With derived from AMSET without the carriers' screening of phonons (r2SCAN's bands fitted to HSE06's, with spin-orbit coupling), and from the phonons' Boltzmann equation (r2SCAN), we obtain for LaP$_2$ (lanthanum diphosphide) [#9] a maximum n-type thermoelectric figure of merit at 600 K (κ$_L$ scaled from 300 K) of 0.264.
Calculations on Li$_2$MgHfS$_4$ [#12] (temperature: 300) with derived from AMSET without the carriers' screening of phonons (r2SCAN's bands fitted to HSE06's, with spin-orbit coupling), and from the phonons' Boltzmann equation (r2SCAN+rVV10) yield a maximum n-type thermoelectric figure of merit at 600 K (κ$_L$ scaled from 300 K) of 0.16.
Calculations on Zn$_2$BeO$_3$ [#36] (temperature: 300) with derived from AMSET without the carriers' screening of phonons (r2SCAN's bands fitted to HSE06's, with spin-orbit coupling), and from the phonons' Boltzmann equation (r2SCAN+rVV10) yield a maximum n-type thermoelectric figure of merit at 600 K (κ$_L$ scaled from 300 K) of 0.0127.
Calculations on Cd$_3$Te$_2$S [#156] with derived from AMSET without the carriers' screening of phonons (r2SCAN's bands fitted to HSE06's, with spin-orbit coupling), and from the phonons' Boltzmann equation (r2SCAN) yield a maximum n-type thermoelectric figure of merit at 600 K (κ$_L$ scaled from 300 K) of 0.131.
Calculations on Bi$_2$AsS$_2$ [#12] with derived from AMSET without the carriers' screening of phonons (r2SCAN's bands fitted to HSE06's, with spin-orbit coupling), and from the phonons' Boltzmann equation (r2SCAN+rVV10) yield a maximum n-type thermoelectric figure of merit at 600 K (κ$_L$ scaled from 300 K) of 0.404.
Calculations on BaIn$_2$Te$_2$S$_2$ [#66] with derived from AMSET without the carriers' screening of phonons (r2SCAN's bands fitted to HSE06's, with spin-orbit coupling), and from the phonons' Boltzmann equation (r2SCAN) yield a maximum n-type thermoelectric figure of merit at 600 K (κ$_L$ scaled from 300 K) of 0.465.
With derived from AMSET without the carriers' screening of phonons (r2SCAN's bands fitted to HSE06's, with spin-orbit coupling), and from the phonons' Boltzmann equation (r2SCAN+rVV10), we obtain for zinc-blende GaP [F-43m] a maximum n-type thermoelectric figure of merit at 600 K (κ$_L$ scaled from 300 K) of 0.061.
With derived from AMSET without the carriers' screening of phonons (r2SCAN's bands fitted to HSE06's, with spin-orbit coupling), and from the phonons' Boltzmann equation (r2SCAN+rVV10), we obtain for ZnIn$_2$SnP$_4$ [#121] a maximum n-type thermoelectric figure of merit at 600 K (κ$_L$ scaled from 300 K) of 0.0346.
With derived from AMSET without the carriers' screening of phonons (r2SCAN's bands fitted to HSE06's, with spin-orbit coupling), and from the phonons' Boltzmann equation (r2SCAN), we obtain for chalcopyrite magnesium germanium phosphide a maximum n-type thermoelectric figure of merit at 600 K (κ$_L$ scaled from 300 K) of 0.138.
With derived from AMSET without the carriers' screening of phonons (r2SCAN's bands fitted to HSE06's, with spin-orbit coupling), and from the phonons' Boltzmann equation (r2SCAN), we obtain for Cd$_2$SiS$_4$ [#121] a maximum n-type thermoelectric figure of merit at 600 K (κ$_L$ scaled from 300 K) of 0.076.
Calculations on chalcopyrite zinc germanium phosphide [#122] with derived from AMSET without the carriers' screening of phonons (r2SCAN's bands fitted to HSE06's, with spin-orbit coupling), and from the phonons' Boltzmann equation (r2SCAN) yield a maximum n-type thermoelectric figure of merit at 600 K (κ$_L$ scaled from 300 K) of 0.1884.
Calculations on In$_3$AsSe$_6$ [#2] with derived from AMSET without the carriers' screening of phonons (r2SCAN's bands fitted to HSE06's, with spin-orbit coupling), and from the phonons' Boltzmann equation (r2SCAN+rVV10) yield a maximum n-type thermoelectric figure of merit at 600 K (κ$_L$ scaled from 300 K) of 0.54.